Simulation summary

## BeCu2SnSe4 (Fmm2)
DFT-PBEsol results
remark: doubtful: it relaxed to a cell whose proportions differ from the given one's by over 8%
volume: 21.1 Å³/atom